r2SCAN meta-GGA predicts that scandium impurity at the (101̄2)[12̄10] symmetric tilt boundary in hexagonal close-packed ruthenium (most open Ru substitutional site, solute coverage 1/0.69 nm⁻²) (remark: this method missed its lab check) has a segregation energy ΔE_seg from a bulk Ru substitutional site (negative if bound) of -0.85 eV.